Computed values

- the reaction Ir(Me-amd)(CO)2* → Ir(CO)2* + Me-amd* on Ir(111) precovered with 23.0 B per nm², 1.61 nm² cell, Me-amd: N,N'-dimethylacetamidinate: harmonic transition-state theory on r2SCAN+rVV10//rev-vdW-DF2 (remark: the same calculation in rev-vdW-DF2 missed its lab check on clean surfaces' barriers; the layer has a lower arrangement that the search missed; the barrier may be far too high, as the path may not begin at the reactant's lowest pose; the search may have missed a lower arrangement of the layer; DFT didn't follow the whole path; may be too fast, as any rise to the separated fragments isn't counted) log10 k_fwd (s⁻¹) at 200 °C 0.8, log10 k_fwd (s⁻¹) at 300 °C 2.9, log10 k_fwd (s⁻¹) at 400 °C 4.4, log10 of the reaction probability per gas-surface collision at 300 °C 0.0
- the reaction Rh(CH2CHCH2)(CO)2* → Rh(CH2CHCH2)(CO)* + CO* on Si-terminated MnP-type RhSi(011) (axes b < a < c) precovered with 7.6 I per nm², 1.58 nm² cell: rev-vdW-DF2 transition-state Rh–C bond length for the bond being broken 2.80 Å, abs(ν_imag) at the TS, rigid slab 73 cm-1, q_Bader(ads) at the TS 0.00 e, E_ZPE(TS) − E_ZPE(IS) -0.05 eV
- antipolar Pbca phase of ZrO2 with 3.12% cation-site Y and 1.56% anion-site H substitution, zero stress, one Zr31YO63H special quasirandom structure (SQS): r2SCAN+rVV10 effective coordination number (ECN) of Y 6.9, mean interatomic distance from Y to its bonded neighbors 2.253 Å, effective coordination number (ECN) of Zr 6.8, mean interatomic distance from Zr to its bonded neighbors 2.149 Å, effective coordination number (ECN) of O 3.4, mean interatomic distance from O to its bonded neighbors 2.149 Å
- hydroxylated α-Al2O3(0001), with 15.3 bridging OH per nm², reaction O-H* + O-Ti(OH)3* → (O)2Ti(OH)2* + H2O (condensation; following O-H* + TiCl4 → O-TiCl3* + HCl and then O-TiCl3* + H2O → O-TiCl2(OH)* + HCl and then O-TiCl2(OH)* + H2O → O-TiCl(OH)2* + HCl and then O-TiCl(OH)2* + H2O → O-Ti(OH)3* + HCl; the grafted Ti is bonded to one O and two OH of the surface), 1.37 nm² cell: transition-state theory on HSE06-D3(BJ)//r2SCAN+rVV10 (remark: not checked against measurements; the products lie above the transition state) lg(k/s⁻¹) for passage through the transition state at 100 °C 6.2, lg(k/s⁻¹) for passage through the transition state at 200 °C 7.6, lg(k/s⁻¹) for passage through the transition state at 300 °C 8.5, lg(k/s⁻¹) for passage through the transition state at 400 °C 9.1
- bare AlN(10-10), ordered monolayer of the thiol C6H6S (R-SH → RS* + H*, R = phenyl, H* on a surface anion), 2.59 molecules per nm², 2 per cell: r2SCAN+rVV10 on rev-vdW-DF2 geometries (remark: not checked against measurements) reaction energy per molecule relative to the uncoated surface and gas-phase molecules (negative = favorable) -3.74 eV
- SiO2 on the basal planes of 4H-SiC, C atom (bonded to 4 Si at 1.91 to 1.94 Å; 3.1 Å from the defect's centre; 0.5 Å into the 4H-SiC from the interface at the C face (000-1) of 4H-SiC) at a C dangling bond (backed by three Si) with N in place of the C (charge 0; 0.9 Å into the 4H-SiC from the interface at the C face (000-1) of 4H-SiC) in a stack: HSE (remark: one small model of the interface) IAO atomic charge of carbon in the electronic ground state -1.06 e
- SiH4* dissociation into SiH3* and H* on Si-terminated TaSi2(10-12) with 6.5 preadsorbed I atoms per nm², supercell area of 1.53 nm²: RPBE//rev-vdW-DF2 (remark: not checked against measurements; the surface itself rearranges; an adsorbed state may be short-lived; the layer rearranges into a higher form than its reference, and a lower one may exist; the search may have missed a lower arrangement of the layer) energy of reaction with all species adsorbed separately 1.33 eV
- a-InGaZnO (In:Ga:Zn = 1:4:1), O atom (bonded to 3 Ga; 3.12 Å from the defect) at an O vacancy holding two H (charge 0; as two H on metals; the missing O was bonded to 1 In, 1 Ga and 1 Zn; nearest metals Zn at 2.1 Å, Ga at 2.2 Å, In at 2.6 Å, Ga at 2.8 Å and Zn at 3.1 Å): HSE06 on r2SCAN geometries (remark: such values missed their lab check; a learned potential made the glass; the sign means little, as η is near 1) ¹⁷O quadrupolar coupling constant C_Q -3.12 MHz
- amorphous In-Ga-Zn oxide (In:Ga:Zn = 3:2:1), O atom (neighbours Ga at 1.89 Å (which has 4 O), In at 2.22 Å (6 O), Zn at 2.25 Å (5 O), In at 2.46 Å (6 O), In at 2.54 Å (4 O); 3.01 Å from the defect) at an O vacancy (charge 0; the missing O was bonded to 1 In, 1 Ga and 1 Zn; nearest metals In at 1.8 Å, Ga at 2.5 Å, Zn at 2.6 Å, Zn at 2.7 Å and In at 3.3 Å): LAK ΔSCF on r2SCAN geometries (remark: not checked against measurements; a learned potential made the glass; it may ionize in a larger cell) ΔBE(O 1s) relative to the O mean in the defect-free film -0.40 eV
- clean hexagonal La2O3(0001), F atom (bonded to 3 La of the surface) of reacted F2 (split into 2 × F (on La)), θ = 0.83 nm⁻²: r2SCAN ΔSCF on r2SCAN+rVV10 geometries (remark: not checked against measurements; other products may be lower; a little less sure, as it converged slowly) F 1s core-level shift with respect to F bound to another F in gaseous F2 -8.63 eV, final-state contribution ΔE_final to the F 1s BE shift from F bonded to a neighboring F in gaseous F2 -3.09 eV
- a-InGaZnO (In:Ga:Zn = 2:1:3), Zn atom (with a share of the trapped electrons; neighbours O at 2.00, 2.02 and 2.09 Å; nearest metal In at 2.70 Å; 4.98 Å from the defect) at interstitial H (charge -1; as a hydroxyl; nearest metals Zn at 2.5 Å, Zn at 2.5 Å, In at 2.7 Å, Ga at 2.7 Å and Zn at 3.2 Å): r2SCAN ΔSCF (remark: not checked against measurements; a learned potential made the glass; it may ionize in a larger cell; metals trap two of the electrons, and in HSE06 such forms are almost never as stable as charge +1; without the cell's charged background, about 0.2 eV higher per unit of positive charge) ΔBE(Zn 2p) relative to the Zn mean in the defect-free film -0.33 eV
- Ni2Al3 in P-3m1, Na diffusing by the vacancy mechanism, on the Al sublattice, in a pair with one Al vacancy: RPBE on r2SCAN geometries (remark: the same calculation in r2SCAN missed its lab check; an upper bound) activation energy for diffusion with a frozen-in vacancy concentration 0.65 eV
- a-InGaZnO (In:Ga:Zn = 2:1:2), Zn atom (neighbours O at 1.98, 2.00 and 2.02 Å; H at 1.65 Å; nearest metal Ga at 2.94 Å; 1.65 Å from the defect) at an O vacancy holding one H (charge +1; as H on metal; the missing O was bonded to 1 Ga and 3 Zn; nearest metals Zn at 2.0 Å, Zn at 2.2 Å, Ga at 2.3 Å, Zn at 2.7 Å and Zn at 3.3 Å): r²SCAN (remark: such values missed their lab check; a learned potential made the glass) C_Q(⁶⁷Zn) -18.1 MHz, EFG asymmetry parameter η 0.17
- reaction Co(acac)2* → Co(CH3C(O)CHC(CH2)O)(acac)* + H* on Al/Co-terminated CoAl(110), acac: acetylacetonate: RPBE//rev-vdW-DF2 (remark: the program warned about an electronic state) apparent activation barrier, referenced to the gas-phase reactant 0.85 eV
- Ge, Al–N complex (Al(Ge)–N(Ge)), lowest-energy configuration for each charge state: DD-r2SCAN (0/-2) thermodynamic transition level above the valence band edge 0.41 eV, linear pressure coefficient of ε(0/-2) − E_VBM 25 meV/GPa, pressure coefficient of the depth of the (0/-2) charge transition level below the conduction band edge 24 meV/GPa
- MgO in Fm-3m, Pt on Mg's site, net spin 0 μB at charge +2 and 1 μB at charge +1: HISS generalised configuration coordinate offset ΔQ between the +2 and +1 charge states 1.67 amu^½ Å, maximum atomic displacement between charge states +2 and +1 0.24 Å
- 4H-SiC in P6_3mc, Ge–vacancy complex (Ge(Si)–v(Si)), hh configuration (hexagonal Si site + hexagonal Si site), total magnetic moment 3 μB for q = -1 and 2 μB for q = -2, metastable configuration for q = -2: DD-r2SCAN (remark: the spin is unsure; the pair isn't bound at some charges) generalised configuration coordinate offset ΔQ between the -1 and -2 charge states 0.83 amu^½ Å, maximum atomic displacement between charge states -1 and -2 0.07 Å
- a-GaZnO (Ga:Zn = 2:1), O atom (bonded to 2 Ga and 1 Zn; 3.15 Å from the defect) at an O vacancy holding one H (charge -1; as H on metal; the missing O was bonded to 3 Ga; nearest metals Ga at 1.2 Å, Ga at 1.8 Å, Ga at 2.8 Å, Ga at 2.9 Å and Zn at 3.5 Å): r²SCAN (remark: not checked against measurements; a learned potential made the glass; metals trap two of the electrons; without the cell's charged background, about 0.2 eV higher per unit of positive charge; with the core hole its sign may differ) O 1s binding energy shift in the initial-state approximation, relative to the O mean in the pristine film 0.14 eV, O 1s binding energy shift without final-state effects, relative to the same atom in the absence of the defect 0.35 eV
- bare wurtzite ZnO(10-10), surface O atom (bonded to 2 Zn, and to Cl of the adsorbate; level with the adsorbate-free surface's top heavy atom) beside reacted ClF3 (split into ClF2 (on O and Zn) and F (on Zn)), coverage 0.75 per nm²: r2SCAN ΔSCF on r2SCAN+rVV10 geometries (remark: its lab check passed, but had no case like this; other products may be lower) initial-state component of the O 1s binding energy shift with respect to the substrate line 2.64 eV
- GaN, Cd–vacancy complex (Cd(Ga)–v(N)), lowest-energy configuration for each charge state: DD-r2SCAN (remark: not checked against measurements) V_rel (q = 0) 2.8 Å³, slope of the defect formation energy versus biaxial strain in the (001) plane (tensile positive) for charge state 0 -36 meV/%, rate of change of the formation energy with uniaxial-stress tensile strain along [100], q = 0, lowest value over orientations -31 meV/%, strain sensitivity of the defect formation energy under [100] uniaxial tensile stress, signed maximum over orientations (q = 0) -2 meV/%
- zinc-blende GaAs in F-43m, As on Ga's site next to a vacancy of Ga, net spin 1 μB at charge 0 and 0 μB at charge -1: HSE (remark: from an extrapolated curve; such values missed their lab check) relaxation energy in charge state 0, from the equilibrium geometry of charge state -1 0.13 eV, Huang–Rhys S of the final charge state 0 after a vertical transition at the geometry of charge state -1 11
- substitutional C on an outer-layer N site of a free-standing WSi2N4 monolayer: rev-vdW-DF2 (remark: depends on the cell's size; not checked against measurements) formation energy when neutral (from graphite and N2 gas) 3.13 eV
- the reaction MoO2(acac)2* → MoO2(acac)* + acac* on Mo(111), acac: acetylacetonate: RPBE//rev-vdW-DF2 (remark: this method puts whole depositions too far uphill) energy of reaction with all species adsorbed separately -0.98 eV
- monoclinic Ga2O3, Os at the Ga position (Os(Ga)), charge +2, spin 3/2, on the Ga site with 6 O at a mean 2.00 Å, about Cs symmetry, nucleus: Ga with 6 O at 1.90 to 2.19 Å, 3.14 Å from the atom with the most spin, mean of 2 alike: HSE (remark: the isotropic part lacks core polarization) smallest-magnitude principal value of the ⁶⁹Ga hyperfine tensor 27.1 MHz, intermediate-magnitude principal value of the ⁶⁹Ga hyperfine tensor 27.4 MHz, principal value of A(⁶⁹Ga) with the greatest magnitude 32.2 MHz